DFT results

- rhombohedral Zr3VN4 in R-3m, #166, point defect Bi_V, 1 in 4: GGA-PBEsol DOS within ~0.4 eV of E_F 0.443 states/eV per atom, spin polarization ratio near the Fermi energy 21.38 %, net μ_spin per cell 3.323 μ_B, max. atomic spin moment m_s 1.043 μ_B
- trigonal V15SiAl8C8 in P3m1, #156: GGA-PBEsol DOS within ~0.4 eV of E_F 0.533 states/eV per atom
- trigonal TiWN2 in P3m1, #156: HSE06 hybrid DFT DOS within ~0.4 eV of E_F 0.449 states/eV per atom
- cubic PtSi2 in Fm-3m, #225: r2SCAN meta-GGA DOS within ~0.4 eV of E_F 0.274 states/eV per atom
- tetragonal Sc2TiGa9 in P4/mmm, #123, point defect Si_Ga (site 4 of 4), 1 in 18: r2SCAN meta-GGA DOS within ~0.4 eV of E_F 0.400 states/eV per atom
- rhombohedral SrAuAl4Ge2 in R-3m, #166, point defect V_Sr^0, 32-atom cell: rSCAN DOS within ~0.4 eV of E_F 0.267 states/eV per atom
- hexagonal plutonium disilicide in P6/mmm, #191, point defect V_Si^0, 36-atom cell: HSE06 hybrid DFT (remark: not the ground state) DOS within ~0.4 eV of E_F 0.407 states/eV per atom, spin polarization ratio near the Fermi energy -17.59 %, max. atomic spin moment m_s 4.954 μ_B
- tetragonal TaIrNiZn in I-4m2, #119, point defect Cu_Ir, 1 in 8: r2SCAN meta-GGA DOS within ~0.4 eV of E_F 0.490 states/eV per atom
- Ba2SrCa in Cm: HSE06 hybrid DFT DOS within ~0.4 eV of E_F 1.252 states/eV per atom
- monoclinic Sc6Au5Ga in C2/m, #12, point defect N_i^0, 36-atom cell: HSE12 DOS within ~0.4 eV of E_F 0.404 states/eV per atom
- YRuCo2Ga4 in R-3m, Sn substituting for Ga (13-fold site), 1 in 16: BEEF-vdW DOS within ~0.4 eV of E_F 0.568 states/eV per atom
- rhombohedral La2BiTe in R-3m, #166, point defect Se_Te, 1 in 7: BLYP DOS within ~0.4 eV of E_F 0.531 states/eV per atom
- cubic NpAl2 in Fd-3m, #227, point defect N_i^0, 24-atom cell: GGA-PBEsol DOS within ~0.4 eV of E_F 1.622 states/eV per atom, spin polarization ratio near the Fermi energy 38.03 %
- tetragonal CaMg6Y in P4/mmm, #123, point defect Y_Ca^0, 32-atom cell: r2SCAN meta-GGA DOS within ~0.4 eV of E_F 0.721 states/eV per atom
- tetragonal Ca4MgAg5 in P4/mmm, #123: r2SCAN+SOC DOS within ~0.4 eV of E_F 0.534 states/eV per atom
- tetragonal La4Si2Sb in I-42d, #122, point defect Cu_Si, 1 in 8: r2SCAN meta-GGA DOS within ~0.4 eV of E_F 0.716 states/eV per atom
- PtPdNi2 in P4mm, Au substituting for Ni (next to 8 Ni and 4 Pt), 1 in 16: r2SCAN meta-GGA DOS within ~0.4 eV of E_F 1.004 states/eV per atom, spin polarization ratio near the Fermi energy -57.59 %, net μ_spin per cell 16.87 μ_B, max. atomic spin moment m_s 0.943 μ_B
- trigonal Nb3V8Mo in P3m1, #156, point defect Zr_Nb (next to 4 Nb and 12 V), 1 in 9: GGA-PBEsol DOS within ~0.4 eV of E_F 0.938 states/eV per atom
- tetragonal TaCo3 in I4/mmm, #139, point defect Mo_Ta, 12.5% Mo: GGA-PBEsol DOS within ~0.4 eV of E_F 1.212 states/eV per atom, spin polarization ratio near the Fermi energy -24.82 %, net μ_spin per cell 15.26 μ_B, max. atomic spin moment m_s 0.913 μ_B
- tetragonal BaIn2Sb in P4mm, #99, point defect In_Ba^0, 32-atom cell: HSE06 hybrid DFT DOS within ~0.4 eV of E_F 0.201 states/eV per atom
- Sc4Ru2NiGa in R-3m, Pb substituting for Ga, 1 in 4: HSE06 hybrid DFT DOS within ~0.4 eV of E_F 0.379 states/eV per atom
- tetragonal Ta2TiO6 in P42/mnm, #136, point defect Ta_Ti^0, 36-atom cell: r2SCAN meta-GGA DOS within ~0.4 eV of E_F 0.219 states/eV per atom, spin polarization ratio near the Fermi energy 21.16 %, net μ_spin per cell 0.899 μ_B, max. atomic spin moment m_s 0.618 μ_B
- cubic TiFe4In in F-43m, #216, point defect Fe_Ti^0, 24-atom cell: GGA-PBEsol (remark: doubtful) DOS within ~0.4 eV of E_F 0.816 states/eV per atom, spin polarization ratio near the Fermi energy 0.86 %, net μ_spin per cell 28.88 μ_B, max. atomic spin moment m_s 2.734 μ_B
- delta-FeAl3Si2 in Pbcn, #60, point defect Zn_Fe, 25% Zn: GGA-PBEsol DOS within ~0.4 eV of E_F 0.297 states/eV per atom